First-principles data

Compound & System & Theory & Remark & Log10 of the uptake rate on Ru(0001) over that on AlN (150 °C) & Log10 of the uptake rate on Ru(0001) over that on AlN (250 °C) & Log10 of the uptake rate on Ru(0001) over that on AlN (350 °C) \\
\hline
clean Ru(0001) versus NH2/NH3-terminated AlN(0001) (3:1 ratio, all topmost Al atoms capped) & initial uptake of tricarbonyl(trimethylenemethane)ruthenium after the inhibitor trimethoxy(propyl)silane (100 Pa; a full layer wherever it stays), precursor at 10 Pa & transition-state theory on optB88-vdW//r2SCAN+rVV10 (no better than guessing on published processes) & r2SCAN+rVV10 missed its lab check on sticking probabilities; first steps on ideal surfaces, not a film's selectivity; this approach missed its lab check on selectivity; uptake on AlN may be too low; uptake on Ru(0001) may be too high & 8.9 & 6.9 & 5.6 \\